Task: estimate the r²SCAN+rVV10 result for VCuBaTe3 [Cmcm].
Answer: Cu quadrupolar coupling constant CQ (absolute value) 7.64 MHz, highest nuclear quadrupole resonance frequency of copper 4.32 MHz, Vzz(V) -4.00 ×10²¹ V/m², η of the EFG at V 0.37, V quadrupolar coupling constant CQ (absolute value) 5.03 MHz and highest nuclear quadrupole resonance frequency of vanadium 1.06 MHz

Q: What does HSE06 give for NiN6H12O4 [C2/m]?
A: The largest magnitude of the magnetisation integrated over one Ni-centred atomic sphere is 1.68 Bohr magnetons.

Q: What does r²SCAN+rVV10 give for Ga8InAg3Se14 [Cm]?
A: The me* is 0.58 mₑ.

Q: What does r2SCAN give for CoTi2As [P2_1/m]?
A: The mean Bader effective charge QB of Ti is 1.37 e, the mean Bader effective charge QB of Co is -1.32 e and the mean Bader effective charge QB of As is -1.42 e.